When a surface Ni atom (bonded to 4 Si, and to Cl of the adsorbate; 0.2 Å above the adsorbate-free surface's top heavy atom) beside intact adsorbed AlCl3 on bare NiSi(010), in the setting Pnma, whose b is the shortest axis (coverage 0.89 per nm²) is calculated with PBEsol ΔSCF on r2SCAN+rVV10 geometries (remark: its lab check passed, but had no case like this; the thin slab distorts; the surface is metastable, as it has a lower form), the Ni 2p3/2 chemical shift referenced to the substrate's own Ni 2p3/2 line is -0.81 eV.